Calculated properties

Task: estimate the r2SCAN meta-GGA result for tetragonal Co₄YGe₂ [P4₂/mnm, tetragonal].
Answer: atomic volume 14.1 A^3/atom